{"formula": "MgSc3Pd12", "sg": "P4/mmm", "case": "neutral Va_Pd center (site 3 of 5), 32-atom simulation cell", "xc": "r²SCAN+D3(BJ)", "DOS within ~0.4 eV of E_F [states/eV per atom]": 0.659}
{"formula": "La4PtAu2Pb", "sg": "Cm", "xc": "r²SCAN", "mean atomic volume [A^3/atom]": 28.7}
{"formula": "SrCu3Si2", "sg": "P63/mmc", "case": "As substituting for Si, 1 in 12", "xc": "vdW-DF3-opt1", "DOS within ~0.4 eV of E_F [states/eV per atom]": 0.376}
{"formula": "CaPtPdGa2", "sg": "P4/nmm", "case": "neutral Ga_Pd center, 30-atom simulation cell", "xc": "v2-sregTM", "DOS within ~0.4 eV of E_F [states/eV per atom]": 0.480}
{"formula": "MgVO3", "sg": "Cmcm", "case": "Au_V center, with 16.7% gold", "xc": "r²SCAN", "total spin moment m_s of the cell [μ_B]": 2, "maximum spin magnetic moment on a single atom [μ_B]": 0.753}
{"formula": "ZrNb4Mn5", "sg": "P4/mmm", "case": "(101) facet, 6.0 Å thick layer", "xc": "HSE12s", "DOS within ~0.2 eV of E_F [states/eV per atom]": 0.655, "DOS spin polarization near E_F [%]": -23.75, "maximum spin magnetic moment on a single atom [μ_B]": 4.341}
{"formula": "LaNb2Al4", "sg": "I4/mmm", "case": "neutral La_Nb center, 28-atom simulation cell", "xc": "r²SCAN", "DOS within ~0.4 eV of E_F [states/eV per atom]": 0.585}
{"formula": "Cr2TeO6", "sg": "P42/mnm", "xc": "HSE03", "calculated band gap [eV]": 2.87}
{"formula": "ZrTiSnS6", "case": "neutral Va_Sn center in a sheet, 36-atom cell, chemical potentials of the pure elements", "xc": "r²SCAN", "defect formation energy [eV]": 2.90}
{"formula": "Ta3W2Mo", "sg": "Pm", "case": "neutral Va_Mo center, 36-atom cell, chemical potentials of the pure elements", "xc": "HSE06", "remark": "doubtful: it includes the strain energy of another functional's geometry", "defect formation energy [eV]": 4.43}
{"formula": "Mg2SiO4", "sg": "Cmc21", "case": "Sb_Si center, 1 out of 6", "xc": "r²SCAN", "total spin moment m_s of the cell [μ_B]": 1, "maximum spin magnetic moment on a single atom [μ_B]": 0.153}
{"formula": "PtPdTeSe3", "sg": "Pc", "case": "(010) surface, 6.0 Å film", "xc": "rev-vdW-DF2", "remark": "doubtful: it includes the strain energy of another functional's geometry", "specific surface energy [J/m²]": 0.70}
{"formula": "Ti4NiAl7", "sg": "Immm", "case": "(001) surface, 6.0 Å film", "xc": "r²SCAN", "specific surface energy [J/m²]": 1.84}
{"formula": "Ti8C3P2N3", "sg": "P-3m1", "xc": "GFN1-xTB (tight binding)", "elastic stiffness constant C44 [GPa]": 94.14, "Voigt-Reuss-Hill Poisson ratio ν_VRH": 0.311}
{"formula": "SrAu2Ga", "sg": "P63/mmc", "case": "(11-20) surface, 11.3 Å film", "xc": "HSE06", "remark": "doubtful: it includes the strain energy of another functional's geometry", "specific surface energy [J/m²]": 0.77}
{"formula": "Ta10Ga6C", "sg": "P-31m", "case": "Si_Ga center, 1 out of 12", "xc": "r²SCAN", "substitution energy E_sub [eV]": -0.88}
{"formula": "La6As2SeS3", "sg": "C2/m", "xc": "r²SCAN", "lattice parameter a [Å]": 18.56, "unit cell dimension b [Å]": 4.269, "lattice constant c [Å]": 8.526}
{"formula": "Sc3Ni7P4", "sg": "C2/m", "case": "Pt_Ni center (site 2 of 4), 1 out of 14", "xc": "r²SCAN+rVV10", "DOS within ~0.4 eV of E_F [states/eV per atom]": 0.563}
{"formula": "Ga9NAs8", "sg": "P31m", "case": "neutral Va_Ga center (site 1 of 4), 36-atom simulation cell", "xc": "r²SCAN", "max. displacement of host atoms [Å]": 0.381}
{"formula": "TiTaNbRh", "sg": "P4mm", "xc": "r²SCAN", "mean atomic volume [A^3/atom]": 16.5}
{"formula": "ordered Si0.5Ge0.5C", "sg": "Pmn21", "xc": "GFN1-xTB (tight binding)", "mean atomic volume [A^3/atom]": 12.4}
{"formula": "Ca2PtAuN", "sg": "P4/mmm", "xc": "EV93", "DOS within ~0.4 eV of E_F [states/eV per atom]": 0.437}
{"formula": "PbCd5S3Te3", "sg": "Cm", "xc": "r²SCAN", "lattice parameter a [Å]": 15.24, "unit cell dimension b [Å]": 4.409, "lattice constant c [Å]": 12.66}
{"formula": "VTe2", "sg": "P-3m1", "xc": "HSE06", "DOS within ~0.4 eV of E_F [states/eV per atom]": 0.406, "DOS spin polarization near E_F [%]": 39.68, "maximum spin magnetic moment on a single atom [μ_B]": 1.933}